Calculated properties

Compound  Space group  System  Functional  Ionization potential [eV]
Mg2C3(100)  C2/m  t_film = 18.6 Å  hybrid DFT (HSE06)  4.37